{"compound": "FeAg8", "space_group": "I4/mmm", "method": "EAM (force field)", "remark": "not the ground state", "elastic stiffness c44 [GPa]": 54.89, "polycrystalline Poisson's ratio ν (Hill average)": 0.355, "longitudinal sound velocity vl (polycrystalline) [km/s]": 4.025, "vt (polycrystal) [km/s]": 1.910, "θD^el [K]": 250.8}
{"compound": "Cu2NiFe", "space_group": "I-4m2", "method": "MACE-MPA-0 (machine-learned potential)", "elastic stiffness c44 [GPa]": 107.0, "polycrystalline Poisson's ratio ν (Hill average)": 0.316, "longitudinal sound velocity vl (polycrystalline) [km/s]": 5.555, "vt (polycrystal) [km/s]": 2.881, "θD^el [K]": 422.4}
{"compound": "Co2LaGeSb", "space_group": "P4/nmm", "method": "PET-OMat-S (machine-learned potential)", "elastic stiffness c44 [GPa]": 50.66, "polycrystalline Poisson's ratio ν (Hill average)": 0.323, "longitudinal sound velocity vl (polycrystalline) [km/s]": 4.471, "vt (polycrystal) [km/s]": 2.288, "θD^el [K]": 287.9}
{"compound": "Pb2CdCa4", "space_group": "R-3m", "method": "DFT-PBEsol", "elastic stiffness c44 [GPa]": 21.54, "polycrystalline Poisson's ratio ν (Hill average)": 0.217, "longitudinal sound velocity vl (polycrystalline) [km/s]": 3.495, "vt (polycrystal) [km/s]": 2.100, "θD^el [K]": 219.8}
{"compound": "TlNi5As", "space_group": "P4/mmm", "method": "PET-OMat-S (machine-learned potential)", "elastic stiffness c44 [GPa]": 54.62, "polycrystalline Poisson's ratio ν (Hill average)": 0.354, "longitudinal sound velocity vl (polycrystalline) [km/s]": 4.593, "vt (polycrystal) [km/s]": 2.186, "θD^el [K]": 307.7}
{"compound": "NiCuPt", "space_group": "P3m1", "method": "EAM (force field)", "elastic stiffness c44 [GPa]": 36.92, "polycrystalline Poisson's ratio ν (Hill average)": 0.366, "longitudinal sound velocity vl (polycrystalline) [km/s]": 3.843, "vt (polycrystal) [km/s]": 1.764, "θD^el [K]": 253.7}
{"compound": "Mg3PN3", "space_group": "P6_3/mmc", "method": "PET-OMat-S (machine-learned potential)", "elastic stiffness c44 [GPa]": 81.63, "polycrystalline Poisson's ratio ν (Hill average)": 0.241, "longitudinal sound velocity vl (polycrystalline) [km/s]": 7.991, "vt (polycrystal) [km/s]": 4.669, "θD^el [K]": 647.7}
{"compound": "AuSbO2", "space_group": "R-3m", "method": "AM05", "elastic stiffness c44 [GPa]": 7.29, "polycrystalline Poisson's ratio ν (Hill average)": 0.425, "longitudinal sound velocity vl (polycrystalline) [km/s]": 3.867, "vt (polycrystal) [km/s]": 1.394, "θD^el [K]": 181.6}
{"compound": "Ir5Ta4Sb5", "space_group": "I-4", "method": "MACE-MPA-0+D3(BJ) (machine-learned potential)", "elastic stiffness c44 [GPa]": 34.47, "polycrystalline Poisson's ratio ν (Hill average)": 0.416, "longitudinal sound velocity vl (polycrystalline) [km/s]": 4.098, "vt (polycrystal) [km/s]": 1.552, "θD^el [K]": 190.9}
{"compound": "Mo3NbTa2", "space_group": "R-3m", "system": "lattice fixed to that of Hf2NbMo3", "method": "PET-MAD-S 1.6 (machine-learned potential)", "elastic stiffness c44 [GPa]": 58.05, "polycrystalline Poisson's ratio ν (Hill average)": 0.357, "longitudinal sound velocity vl (polycrystalline) [km/s]": 4.962, "vt (polycrystal) [km/s]": 2.337, "θD^el [K]": 296.9}
{"compound": "Ir2RuTi", "space_group": "P4/mmm", "method": "MACE-MPA-0 (machine-learned potential)", "elastic stiffness c44 [GPa]": 169.8, "polycrystalline Poisson's ratio ν (Hill average)": 0.280, "longitudinal sound velocity vl (polycrystalline) [km/s]": 5.615, "vt (polycrystal) [km/s]": 3.103, "θD^el [K]": 421.9}
{"compound": "Co2Ta3", "space_group": "I4/mmm", "method": "MACE-MPA-0 (machine-learned potential)", "elastic stiffness c44 [GPa]": 72.03, "polycrystalline Poisson's ratio ν (Hill average)": 0.345, "longitudinal sound velocity vl (polycrystalline) [km/s]": 4.482, "vt (polycrystal) [km/s]": 2.181, "θD^el [K]": 295.1}